compound	functional	remark	result
a-Si$_{65}$B$_{35}$ (at.%, ρ = 2.470 g/cm³)	r2SCAN+rVV10	a learned potential made the glass	elastic modulus 157 GPa; mean number of nearest neighbours 4.65; mean bond length 2.123 angstrom; formation energy 0.292 eV per atom; pressure (−Tr(σ)/3) 0.55 GPa
a-Si$_{0.63}$Mg$_{0.37}$O$_{0.992}$N$_{0.425}$	r2SCAN+rVV10	a learned potential made the glass	gravimetric density 2.807 g/cc; elastic modulus 124 GPa; mean cation coordination number 4.28; mean bond length 1.835 angstrom; formation energy -2.37 eV per atom